1. the reaction Ru(CH2CHCHCH2)(PhEt)* → Ru(CH2CHCHCH)(PhEt)* + H* on Ru(0001) precovered with 7.5 CO per nm², 1.59 nm² cell, PhEt: ethylbenzene: harmonic transition-state theory on r2SCAN+rVV10//rev-vdW-DF2 (remark: the same calculation in rev-vdW-DF2 missed its lab check on clean surfaces' barriers; may be too fast, as any rise to the separated fragments isn't counted) log10 of the probability of reaction per impinging gas molecule at 300 °C, provided the layer does not block it 0.0
2. the reaction Mo((CH3)3CN)2(N(CH3)2)2* → Mo((CH3)3CN)2(N(CH3)2)* + N(CH3)2* on Mo(321) precovered with 1.8 (CH3)3CN per nm², 1.67 nm² cell: harmonic transition-state theory on r2SCAN+rVV10//rev-vdW-DF2 (remark: the same calculation in rev-vdW-DF2 missed its lab check on clean surfaces' barriers; may be too fast, as any rise to the separated fragments isn't counted) log10 of the probability of reaction per impinging gas molecule at 300 °C, provided the layer does not block it 0.0
3. reaction Rh(CH2CHCHCH2)(Cp)* → Rh(Cp)* + CH2CHCHCH2* on Rh(111) precovered with 7.6 CO per nm², slab cell with a surface area of 1.57 nm²: harmonic transition-state theory on RPBE//rev-vdW-DF2 (remark: a lower path may have been missed; DFT didn't follow the whole path; may be too fast, as any rise to the separated fragments isn't counted) log10 of the probability of reaction per impinging gas molecule at 300 °C, provided the layer does not block it -26.5
4. reaction Ir(MeCp)(chd)* → Ir(cyclo[C(CH2)CHCHCHCH])(chd)* + H* on Ir(211) precovered with 7.7 CO per nm², 1.82 nm² cell, chd: 1,3-cyclohexadiene: harmonic transition-state theory on RPBE//rev-vdW-DF2 (remark: any barrier to entering the layer is left out; may be too fast, as any rise to the separated fragments isn't counted) log10 of the probability of reaction per impinging gas molecule at 300 °C, provided the layer does not block it -44.8